Computed values

LAK on r2SCAN geometries gives an O atom (bonded to 1 In, 1 Ga and 1 Zn; 3.10 Å from the defect) at an O vacancy holding one H (charge +1; as H on metal; the missing O was bonded to 2 In, 1 Ga and 1 Zn; nearest metals Ga at 1.8 Å, Zn at 2.2 Å, In at 2.6 Å, In at 2.8 Å and Ga at 3.3 Å) in InGaZnO4 (amorphous, quench rate = 270 K/ps) (remark: such values missed their lab check; a learned potential made the glass) a ¹⁷O quadrupole coupling constant (C_Q) of 5.22 MHz.